{"compound": "H atom transfer from adsorbed CH₃O to the Si-terminated NbSi₂(101̄2) surface, leaving HCHO*", "method": "harmonic transition-state theory on r2SCAN+rVV10//rev-vdW-DF2", "remark": "the same calculation in rev-vdW-DF2 missed its lab check on barriers; the surface itself rearranges", "300 °C reverse rate constant per site at unit coverages, log10(k/s⁻¹)": 2.5}
{"compound": "gas-phase ion-pair formation e⁻ + RhCp(C2H4)2 → RhCp(C2H4)⁻ + C2H4⁺ + e⁻", "method": "ωB97M-V//ωB97X-D3(BJ)", "remark": "not checked against measurements", "0 K thermochemical threshold energy [eV]": 10.77}
{"compound": "TiAl", "space_group": "P4/mmm", "system": "free-standing 0.63 nm diameter [001] nanowire, indices of the four-atom cell, 8 atoms per repeat, as Al4Ti4, 300 K, current along the wire", "method": "RPBE on rescaled r2SCAN geometries", "remark": "not checked against measurements", "ballistic quantum conductance at ΔEF = -0.2 eV [G₀]": 3.17, "ballistic quantum conductance at ΔEF = -0.1 eV [G₀]": 2.14, "ballistic quantum conductance at ΔEF = +0.1 eV [G₀]": 3.38, "ballistic quantum conductance at ΔEF = +0.2 eV [G₀]": 4.31}
{"compound": "Nb(110) with 3.3 Br/nm² on the terrace", "system": "etch step *NbBr3 + *Br → NbBr4(g) (the Nb is an adatom, and takes Br from the terrace), 1.23 nm² cell", "method": "RPBE//r2SCAN+rVV10", "remark": "not checked against measurements; other bonds change too", "reaction energy with the products still adsorbed [eV]": 0.30}
{"compound": "amorphous Al₂O₃ with 7.2 OH/nm²", "system": "reaction O-[C3H9Si]* + MoF6 → O-MoF5* + [C3H9Si]F at a full inhibitor layer of (dimethylamino)trimethylsilane (bound by SiMe3(NMe2) + H* → SiC3H9* + C2H7N; 2.7 per nm²), less one molecule per cell,, 1.11 nm² cell", "method": "optB88-vdW//r2SCAN+rVV10", "remark": "not checked against measurements; an unconfirmed saddle; one patch of a glass that a learned potential made; the slab has a lower form", "energy of the transition state with respect to the separated reactants [eV]": 0.11, "surface reaction barrier starting from the adsorbed state [eV]": 1.07}
{"compound": "NiCp2 adsorbed on Ni(111)", "method": "r2SCAN+rVV10//rev-vdW-DF2", "remark": "the same calculation in rev-vdW-DF2 missed its lab check on binding energies", "adsorption free energy in the harmonic approximation at 200 °C and 10 Pa [eV]": -0.36, "adsorption free energy in the harmonic approximation at 300 °C and 10 Pa [eV]": -0.09, "adsorption free energy in the harmonic approximation at 400 °C and 10 Pa [eV]": 0.17}
{"compound": "aqueous cleavage of the Si-Si bond of SiH2(OH)-SiH2PH2 (a cluster model of phosphorus-doped silicon) by F⁻", "system": "3 further explicit waters, etchant at 1 mol/L, associative path", "method": "ωB97M-V/SMD//B3LYP-D4", "remark": "this method missed its lab check", "Eel(reactant complex) − Eel(separated reactants) [kJ/mol]": -46.5, "ΔE‡_el (separated reactants → TS1, Si-F bond formation) [kJ/mol]": -9.0, "electronic energy of formation of the first intermediate (adduct) from the isolated reactants [kJ/mol]": -44.5, "electronic energy at the second saddle point (breaking Si···Si bond) with the separated reactants taken as zero [kJ/mol]": -19.8, "electronic energy of the second intermediate (bond cleaved, new group on the central atom) relative to the separated reactants [kJ/mol]": -24.6, "electronic energy of the third transition state (hydrogen transfer) with respect to the separated reactants [kJ/mol]": -12.3}
{"compound": "(Mg, Hf)-codoped w-Al₀.₇₅Sc₀.₂₅N with Mg on 8.33% and Hf on 8.33% of cation sites", "system": "stress-free, one quasi-random Al28Sc12Hf4Mg4N48 cell", "method": "PBEsol", "remark": "the same calculation in r2SCAN+rVV10 missed its lab check", "squared thickness-mode coupling factor k_t² [%]": 29.2}